## ($\bar{1}$11) surface of monoclinic HfO$_2$, hydroxylated with 2.3 terminal and 2.3 bridging OH groups per nm², after addition of 6.1 HF per nm², recoil ejection of H2O from the surface, 0 K, 1.31 nm² cell, kick of H$_2$O as one unit along the outward surface normal, not covalently bound, O outermost
r²SCAN molecular dynamics results
remark: not checked against measurements
outward kinetic energy left to the H2O once it has escaped (estimated after a recoil of 0.9462 eV): 0.08 eV
outward kinetic energy left to the H2O once it has escaped (estimated after a recoil of 1.577 eV): 0.71 eV

## reconstructed amorphous SiO$_2$ with OH, plus 4.1 HF per nm², recoil ejection of H2O from the surface, 0 K, 1.45 nm² cell, kick of H$_2$O as one unit along the outward surface normal, not covalently bound, H outermost
r²SCAN molecular dynamics results
remark: not checked against measurements; may be off, as the trajectory didn't conserve energy well; a learned potential made the glass
outward kinetic energy left to the H2O once it has escaped (estimated after a recoil of 1.048 eV): 0.02 eV